DFT results

We ran B1WC on HgZnMgO₃ (space group P2/m, #10) and found that its theoretical band gap is 2.0 eV.